Calculated properties

Calculations on the (001) facet of Pt8Te (space group I4/mmm) (5.9 Å slab) with HSE06 hybrid DFT yield a work function Φ of 5.47 eV.

With SCAN+rVV10, we obtain for the (110) facet of Ti2CO (space group I41/amd) (9.0 Å slab) a work function Φ of 3.19 eV.

With r2SCAN meta-GGA, we obtain for the (100) facet of LaNiGe3 (space group I4mm) (6.6 Å slab) a work function Φ of 3.92 eV.

Calculations on the (101) facet of Ca3Y (space group P4/nmm) (11.1 Å slab) with HISS yield a work function Φ of 2.76 eV.

Calculations on the (10-10) facet of Hf6Sn2Ge (space group P-62m) (19.6 Å slab) with DFT (PBEsol) yield a work function Φ of 4.06 eV.

Calculations on a free-standing 2D crystal of Zr2TaSe5Te (space group Cm) (2L) with r2SCAN+D3(BJ) (remark: doubtful) yield a work function Φ of 5.04 eV.

Calculations on a (001) film of YFe4Sn6 (about 9 Å thick (on the ordered crystal's own axes), with Si for the outermost Sn) with HSE06 hybrid DFT (remark: doubtful) yield a work function Φ of 4.95 eV.

With DFT (PBEsol), we obtain for the (100) facet of SrRhNiSb2 (space group P4/nmm) (4.5 Å slab) (remark: doubtful: the k-mesh, or the interpolation on it, may be too coarse) a work function Φ of 3.88 eV.

Calculations on the (100) surface of ScZrIn (space group I4mm) (6.6 Å film) with DFT-LDA yield a work function Φ of 3.15 eV.

With r2SCAN+rVV10, we obtain for the (001) facet of MoNi2 (space group I4/mmm) (21.5 Å slab) a work function Φ of 4.25 eV.

With DFT-LDA, we obtain for the (11-20) facet of ZrAuIn (space group P63mc) (11.4 Å slab) a work function Φ of 4.68 eV.

Calculations on the (110) facet of RhNiCuGa (space group F-43m) (10.2 Å slab) with HISS yield a work function Φ of 4.85 eV.